Computed values

| formula | space group | functional | result |
|---|---|---|---|
| KCuCl2 | I-42m | r²SCAN | volume 26 Å³ per atom |
| Ti2Nb2Hg | I4/mmm | r2SCAN+rVV10 | formation energy -0.1 eV per atom |